First-principles data

tetragonal Co5NiS8 [I-4m2], neutral Co monovacancy (VCo) (6-fold site), supercell size: 28 atoms
functional: GAM
density of states within about 0.4 eV of the Fermi level: 0.727 states/eV per atom

Li3Ba2TaN4 [C2/c]
functional: PET-OMAD-S (machine-learned potential)
volume: 15.1 Å³ per atom

AuRh2Y4, (10-11)-oriented slab, ≈12-Å-thick layer with the outermost Y substituted by Er, indices in the ordered crystal's lattice basis
functional: PBEsol
net moment: 0.23 μB per atom

monoclinic S4SnV [C2/m], nanosheet, N = 2 layers
functional: rVV10
net moment: 0.12 μB per atom

(110)-oriented cubic BaBiHgNa surface [F-43m], 8.5-Å-thick slab
functional: HISS+SOC
electron affinity: 3.07 eV

tetragonal AlCuPd2 [I4/mmm], Fe replacing Pd (FePd), doped with 10% iron
functional: PBEsol+DMFT
largest lasting moment of a d shell in the paramagnet: 2.121 μB
largest instantaneous moment of a d shell: 2.466 μB

monoclinic Ag4Ge2La3Sn2 [C2/m], In replacing Sn (InSn), 1 in every 6 substituted
functional: PBEsol
substitution energy: 0.57 eV

(101)-oriented tetragonal CuHf5Zn4 surface [P4/mmm], 9.5-Å-thick slab
functional: vdW-DF3-opt2
density of states within about 0.2 eV of the Fermi level: 0.986 states/eV per atom

RbSn2Br5 [Fmmm], K substituting for Rb, 1 in 4
functional: PBEsol
substitution energy: 0.12 eV

ScIn2AlN4 [R3m], Hg substituting for Al, 1 in 4
functional: r2SCAN
net spin moment of the cell: 1 μB
largest spin moment on one atom: 0.179 μB

(110)-oriented monoclinic Sb2Sr surface [P21/m], 12.7-Å-thick slab
functional: r2SCAN
mean distance to the nearest neighbour: 3.004 Å
distance between the film's outermost nuclei: 11.72 Å
shortest distance between two atoms: 2.806 Å

CaWO4 [I41/amd], (100) surface, 11.0 Å film
functional: PBEsol
electron affinity: 3.31 eV

ε-FeSi, Rh replacing Fe (RhFe), 1 in every 32 substituted
functional: r2SCAN
remark: doubtful: the cells may be in different spin or electronic states, so their differences needn't come from the stated change
substitution energy: -1.53 eV

monoclinic BaGe3Sr [C2/c], Bi replacing Ge (BiGe) (site 2 of 3), 1 in every 18 substituted
functional: rev-vdW-DF2
density of states within about 0.4 eV of the Fermi level: 0.424 states/eV per atom

(100)-oriented tetragonal CuMoRh2 surface [I4/mmm], 5.8-Å-thick slab
functional: PBEsol
density of states within about 0.2 eV of the Fermi level: 1.135 states/eV per atom

(10-10)-oriented hexagonal Ir2Ti3Zn3 surface [P-62m], 12.0-Å-thick slab
functional: PBEsol
density of states within about 0.2 eV of the Fermi level: 0.808 states/eV per atom